First-principles data

AlAs (aluminum arsenide) (F4̄3m, cubic), slip by 1/2[11̄0] on the (111) plane, shuffle set, n = 2×10²⁰ cm⁻³ by r2SCAN (remark: not checked against measurements) => unstable stacking-fault energy, also relaxed sideways 1106 mJ/m², normalized displacement at the GSFE curve maximum, with sideways relaxation also allowed 0.5
AlP (aluminum phosphide) (F4̄3m, cubic), slip by 1/2[110] on the (001) plane, glide plane in the 1.37 Å interlayer gap by r2SCAN (remark: not checked against measurements) => γus (normal relaxation only) 2790 mJ/m², position of the unstable stacking fault as a fraction of the slip vector (normal relaxation only) 0.5, τ_max (relaxed only along the normal) 25.44 GPa
SiC (silicon carbide) (P6₃mc, hexagonal), slip by 1/3[21̄1̄0] on the (0001) plane, 4H shuffle set, compressed 3% along the plane normal, with the work term of the constant normal stress included by LDA on r2SCAN geometries (remark: not checked against measurements) => γus (normal relaxation only) 4130 mJ/m²
ZnO (zinc oxide) (P6₃mc, hexagonal), slip by 1/3[21̄1̄0] on the (0001) plane, shuffle-set slip by PBEsol on r2SCAN geometries (remark: not checked against measurements) => unstable stacking-fault energy, also relaxed sideways 1013 mJ/m²
ZrC (Fm-3m), slip by 1/6[-1-12] on (111) by PBEsol on r2SCAN geometries (remark: not checked against measurements; the energy rises all the way to the end) => γus (normal relaxation only) 2788 mJ/m²
GaAs (gallium arsenide) (F4̄3m, cubic), slip by 1/2[11̄0] on the (111) plane, shuffle set, p = 2×10²⁰ cm⁻³ by HSE06 on r2SCAN geometries (remark: not checked against measurements; the cell has little or no gap) => γus (normal relaxation only) 1342 mJ/m²
CoSi₂ (cobalt disilicide) (Fm3̄m, cubic), [100](001) slip, cut at d = 1.37 Å, normal strain ε⊥ = +3% (tension positive), with the work term of the constant normal stress included by RPBE on r2SCAN geometries (remark: not checked against measurements) => γus (normal relaxation only) 1466 mJ/m²
In (indium) (I4/mmm, tetragonal), [010](001) slip by r2SCAN (remark: not checked against measurements) => γus (normal relaxation only) 14.9 mJ/m², position of the unstable stacking fault as a fraction of the slip vector (normal relaxation only) 0.25, τ_max (relaxed only along the normal) 0.35 GPa
AlN (P63mc), slip by 1/3[-12-10] on (10-10), between atomic planes 1.82 Å apart, under 3% tensile strain along the plane's normal, counting the work against that constant stress by r2SCAN (remark: not checked against measurements) => γus (normal relaxation only) 2543 mJ/m², position of the unstable stacking fault as a fraction of the slip vector (normal relaxation only) 0.5, τ_max (relaxed only along the normal) 26.35 GPa
ZnSe (F-43m), slip by 1/2[1-10] on (111), in the shuffle set, under 2% compressive biaxial strain in the plane by PBEsol on r2SCAN geometries (remark: not checked against measurements) => γus (normal relaxation only) 766 mJ/m²
RhAl (Pm-3m), slip by 1/2[1-11] on (110), under 2% tensile biaxial strain in the plane by PBEsol on r2SCAN geometries (remark: not checked against measurements; the energy rises all the way to the end) => γus (normal relaxation only) 1403 mJ/m²
NbSi₂ (niobium disilicide) (P6₂22, hexagonal), slip by 1/3[21̄1̄0] on the (011̄0) plane, glide plane in the 0.66 Å interlayer gap by RPBE on r2SCAN geometries (remark: not checked against measurements) => γus (normal relaxation only) 2575 mJ/m²
Ge (germanium) (Fd3̄m, cubic), slip by 1/2[11̄0] on the (111) plane, shuffle set, p = 2×10²⁰ cm⁻³ by r2SCAN (remark: not checked against measurements) => γus (normal relaxation only) 1511 mJ/m², position of the unstable stacking fault as a fraction of the slip vector (normal relaxation only) 0.5, τ_max (relaxed only along the normal) 13.04 GPa
PbTe (lead telluride) (Fm3̄m, cubic), slip by 1/6[1̄1̄2] on the (111) plane by LDA on r2SCAN geometries (remark: not checked against measurements; the crystal is soft or unstable, so it depends on the cell's height) => γus (normal relaxation only) 356 mJ/m², generalised stacking fault energy at complete slip, with relaxation restricted to the normal direction 325 mJ/m²
Ta (Im-3m), slip by 1/2[1-11] on (110), under 3% tensile strain along the plane's normal, counting the work against that constant stress by PBEsol on r2SCAN geometries (remark: not checked against measurements) => γus (normal relaxation only) 653 mJ/m²
TiN (titanium nitride) (Fm3̄m, cubic), slip by 1/2[11̄0] on the (111) plane by r2SCAN (remark: not checked against measurements) => γus (normal relaxation only) 2407 mJ/m², position of the unstable stacking fault as a fraction of the slip vector (normal relaxation only) 0.5, τ_max (relaxed only along the normal) 33.18 GPa